Computed values

(0001)-oriented α-Al2O3 with its surface hydroxylated to 15.3 bridging OH per nm², O atom (in a molecule with no bond to the surface; bonded to H and P; donating an H bond to O; one of 2 alike) of intact adsorbed BuPO3H2, coverage 0.73 per nm² by PBEsol ΔSCF on r2SCAN+rVV10 geometries (remark: not checked against measurements) -> core-level O 1s binding-energy shift (relative to O bonded to H and P in gaseous BuPO3H2) -2.74 eV
amorphous InGaZnO_x (In/Ga/Zn molar ratio 2/1/3), O atom (bonded to 2 In and 2 Zn; 3.27 Å from the defect) at an O vacancy holding two H (charge 0; as two H on metals; the missing O was bonded to 1 Ga and 3 Zn; nearest metals Zn at 1.9 Å, Zn at 2.0 Å, Zn at 2.5 Å, Ga at 3.2 Å and Zn at 3.3 Å) by DFT (r2SCAN) (remark: not checked against measurements; a learned potential made the glass; with the core hole its sign may differ) -> initial-state O 1s binding-energy shift (relative to its element's mean in the defect-free film) 0.37 eV, initial-state O 1s binding-energy shift (relative to the same atom without the defect) 0.28 eV
m-hafnia, strontium on the hafnium site paired with a lithium interstitial, charge 0, spin 1/2, about C1 symmetry, nucleus: O with 3 Hf at 2.03 to 2.13 Å, 2.77 Å from the atom with the most spin by hybrid DFT (HSE06) (remark: this charge is never the stable one) -> principal ¹⁷O hyperfine value (smallest in size) -0.16 MHz, principal ¹⁷O hyperfine value (middle in size) -0.27 MHz, principal ¹⁷O hyperfine value (largest in size) -10.1 MHz, core-polarization part of the isotropic ¹⁷O hyperfine coupling 2.56 MHz
bare C54-TiSi2(001), B atom (bonded to 3 H, and to Si and 2 Ti of the surface) of intact adsorbed BH3, coverage 0.64 per nm² by r2SCAN on r2SCAN+rVV10 geometries (remark: the thin slab distorts; the surface is metastable, as it has a lower form; a bond of the surface opens) -> Bader charge of B (ground state) 0.88 e, Bader charge of B (with the core hole, counting its charge) -0.72 e, adsorbate's gain of Bader electrons with the core hole (which overstates the charge transfer) 0.87